Calculated properties

Formula, System, Method, Remark, K_VRH [GPa], Modulus of rigidity (Hill average) [GPa]
"Ca-doped polar orthorhombic (Pca2_1) Hf0.5Zr0.5O2 with Ca on 3.12% of cation sites, compensating vacancies on 1.56% and uncompensated vacancies on 1.56% of the O sites", "zero pressure, one Zr16Hf15CaO62 SQS", r2SCAN+rVV10, not checked against measurements, 216, 105